Calculated properties

host Si-O bond close to the interface of an amorphous SiO₂ film on amorphous InGaZnO₄ (0.4 Å into the amorphous InGaZnO4 from interface 1, total charge 0, reaction: Si-O + H2 → Si-H + H-O) was studied in RPBE (remark: one path at one site in one model; not checked against measurements), where its forward reaction barrier equals 1.58 eV, its activation energy for the reverse reaction, Ea,r equals 1.62 eV and its energy difference between final and initial states, E_f − Ei equals -0.04 eV.
three-coordinated Si defect (2 × Si, 1 × O neighbors) near the interface of Si(001) with SiO₂ (1.2 Å into the Si from interface 1, total charge 0, reaction: Si-H → bare Si + H in a nearby bond) was studied in DFT-r2SCAN (remark: one path at one site in one model; the same calculation in HSE06 missed its lab check), where its forward reaction barrier equals 2.86 eV, its activation energy for the reverse reaction, Ea,r equals 0.52 eV and its energy difference between final and initial states, E_f − Ei equals 2.35 eV.